First-principles data

- Br6IrNaRb2 in No. 164: r2SCAN+rVV10 dNN(Ir–Br) 2.51 Å, dNN(Na–Br) 2.84 Å, dNN(Rb–Br) 3.53 Å
- Mg2RuZn in Imm2, 99Ru Mössbauer spectrum: r2SCAN Ru isomer shift relative to Ru metal -0.49 mm/s, quadrupole coupling eQV_zz at the Ru site 0.51 mm/s, main component Vzz of the EFG tensor at Ru 6.54 ×10²¹ V/m², asymmetry parameter η of the Ru EFG tensor 0.44
- Ag3BiPd4 in No. 139: r2SCAN absorptive part of the interband relative permittivity at 0.5 eV 48, absorptive part of the interband relative permittivity at 0.75 eV 39, absorptive part of the interband relative permittivity at 1 eV 41, absorptive part of the interband relative permittivity at 1.25 eV 27, absorptive part of the interband relative permittivity at 1.5 eV 21, absorptive part of the interband relative permittivity at 2 eV 16
- Ca2Pd3Y2 in No. 166: r2SCAN stiffness coefficient c11 90.3 GPa, stiffness coefficient c12 44.5 GPa, stiffness coefficient c13 41.8 GPa, stiffness coefficient c33 56.7 GPa, stiffness coefficient c44 29.5 GPa, stiffness coefficient c14 9.8 GPa
- NiS2Te in No. 166: r2SCAN main component Vzz of the EFG tensor at S 6.05 ×10²¹ V/m², asymmetry parameter η of the S EFG tensor 0.14, abs(CQ) for S 10.1 MHz, highest zero-field quadrupole resonance frequency of the S nuclei 5.09 MHz
- Al5Fe6Mn in No. 65: r2SCAN free-carrier plasma frequency 2.41 eV, square root of the mean-square Fermi velocity 2.14 ×10⁵ m/s, ρ·λ 19.7 ×10⁻¹⁶ Ω m², smallest intraband plasma frequency 1.61 eV, plasma frequency along the direction where it is highest 3.06 eV, ρλ product along the best axis 12.9 ×10⁻¹⁶ Ω m²
- Cu3PdTi8 in No. 123: r2SCAN real part of the relative permittivity at 633 nm -3.1, ε″(633 nm) 32
- Ag2AuY3 in No. 164: r2SCAN free-carrier plasma frequency 4.64 eV, square root of the mean-square Fermi velocity 5.91 ×10⁵ m/s, ρ·λ 13.8 ×10⁻¹⁶ Ω m², smallest intraband plasma frequency 4.54 eV, plasma frequency along the direction where it is highest 4.70 eV, ρλ product along the best axis 13.6 ×10⁻¹⁶ Ω m²
- OPS3Tl3 in No. 173: r2SCAN+rVV10 mean Tl Bader volume 33.1 Å³, mean P Bader volume 7.9 Å³, mean O Bader volume 15.9 Å³, mean S Bader volume 28.2 Å³
- GaNaO6Pb2 in No. 146: r2SCAN 4p orbital population per Ga atom (occupied states) 0.7, Ga 4p-band center vs. VBM (occupied states) -2.87 eV, 2p orbital population per O atom (occupied states) 4.9, O 2p-band center vs. VBM (occupied states) -1.65 eV
- Sr2InGa2 in C2/m: r2SCAN formation energy per atom -0.53 eV atom⁻¹
- Ag2AsBiS4 in No. 74: r2SCAN hole eff. mass (c direction) 0.16 m0, hole effective mass along the a axis 0.96 m0, hole effective mass along the b axis 1.1 m0
- Cu2MgTi in No. 225: r2SCAN 3d orbital population per Ti atom (occupied states) 3.2, Ti 3d-band center vs. EF (occupied states) -1.62 eV, 3d orbital population per Cu atom (occupied states) 9.7, Cu 3d-band center vs. EF (occupied states) -3.34 eV
- ZrBr2Cl2 in P2/c: r2SCAN+rVV10 DOS effective mass md* of the conduction band 8.8 m0, conduction band effective density of states Nc at 300 K 6.5e+20 cm^-3, energy of the next conduction band above the lowest one 0.00 eV, hole eff. mass 2.8 m0, density-of-states mass md* for holes 6.1 m0, effective density of states in the valence band at 300 K 3.8e+20 cm^-3
- Ag6GeMnS8 in No. 216: r2SCAN stiffness coefficient c11 73.9 GPa, stiffness coefficient c12 55.0 GPa, stiffness coefficient c44 15.9 GPa
- Pt8Zn in No. 139: r2SCAN real part of the relative permittivity at 633 nm -18, ε″(633 nm) 22
- Ta6O13 in C2/m: r2SCAN real part of the relative permittivity at 633 nm 0.78, ε″(633 nm) 1.9
- Bi2Se4Zn in No. 12: r2SCAN+rVV10 shifted to the HSE06 gap static refractive index n(0) 3.70, high-frequency dielectric constant 13.7, real part of the complex refractive index at 589 nm 4.90, birefringence Δn at long wavelengths 0.339, Δn(589 nm) 0.782, direct optical absorption onset E_onset at 1 μm⁻¹ 1.67 eV
- KLa9O26Si6 in No. 143: r2SCAN mean K Bader volume 16.8 Å³, mean La Bader volume 18.4 Å³, mean Si Bader volume 2.8 Å³, mean O Bader volume 15.2 Å³
- copper(I) dichromate in No. 43: r2SCAN+U Bader partial charge averaged over Cu sites 1.25 e, Bader partial charge averaged over Cr sites 2.14 e, Bader partial charge averaged over O sites -0.97 e
- Zr2GaSb3 in P-4m2: r2SCAN Bader partial charge averaged over Zr sites 1.44 e, Bader partial charge averaged over Ga sites -0.33 e, Bader partial charge averaged over Sb sites -0.85 e
- IrMnRh2 in No. 119: r2SCAN mean atomic volume 13.8 Å³/atom
- Ge3Pt7Sr2Zr in No. 119: r2SCAN main component Vzz of the EFG tensor at Sr -3.43 ×10²¹ V/m², asymmetry parameter η of the Sr EFG tensor 0.00, abs(CQ) for Sr 25.3 MHz, highest zero-field quadrupole resonance frequency of the Sr nuclei 4.21 MHz, main component Vzz of the EFG tensor at Zr -0.77 ×10²¹ V/m², asymmetry parameter η of the Zr EFG tensor 0.00
- AlCuSSe in No. 9: r2SCAN effective mass of electrons at an angle of 24° to the normal of the ab plane 0.19 m0, electron effective mass in a direction tilted 24 degrees from the a axis 0.21 m0, electron effective mass along the b axis 0.21 m0
- AsS4Sc8Se3 in No. 166: r2SCAN Bader partial charge averaged over Sc sites 1.62 e, Bader partial charge averaged over As sites -1.81 e, Bader partial charge averaged over Se sites -1.45 e, Bader partial charge averaged over S sites -1.69 e
- CrPS3Se in No. 12: r2SCAN+rVV10 mean Cr Bader volume 10.2 Å³, mean P Bader volume 11.1 Å³, mean Se Bader volume 25.3 Å³, mean S Bader volume 26.3 Å³
- Cd2Dy in No. 191: r2SCAN nearest-neighbour Cd–Cd distance 2.83 Å, dNN(Dy–Cd) 3.32 Å
- CoTi2Zn2 in No. 139: r2SCAN absorptive part of the interband relative permittivity at 0.5 eV 49, absorptive part of the interband relative permittivity at 0.75 eV 41, absorptive part of the interband relative permittivity at 1 eV 35, absorptive part of the interband relative permittivity at 1.25 eV 31, absorptive part of the interband relative permittivity at 1.5 eV 25, absorptive part of the interband relative permittivity at 2 eV 22
- GeLi2PbS4 in No. 121: r2SCAN electron band mass 0.47 m0
- O8TlUV2 in No. 164: r2SCAN+U me* (∥ ab) 1.2 m0
- CrO8P2V in No. 1: r2SCAN+U stiffness coefficient c24 -3.8 GPa, stiffness coefficient c25 -1.5 GPa, stiffness coefficient c26 -10.8 GPa, stiffness coefficient c34 0.8 GPa, stiffness coefficient c35 -7.3 GPa, stiffness coefficient c36 -9.3 GPa
- Cl3H6N3ORu in No. 14: r2SCAN+rVV10 electron effective mass in a direction tilted 2 degrees from the a axis 6.4 m0, electron effective mass along the b axis 7.0 m0, effective mass of electrons at an angle of 2° to the normal of the ab plane 15 m0